DFT results

Crystal  Space group  Case  Functional  Result
Cs4MgIBr5  Cc  temperature: 300  Boltzmann equation in r²SCAN  mean fractional phonon linewidth at T = 300 K from r²SCAN Boltzmann transport calculations 8.4 %
CaAuCd2  Cmcm  -  linear response in PBEsol  λep 0.31